Task: estimate the r2SCAN+rVV10 result for triclinic C14H14F3NO3 (P-1).
Answer: effective electron mass at 11° to the a direction 3.7 m_e and electron effective mass me* at 6° to [011] 11 m_e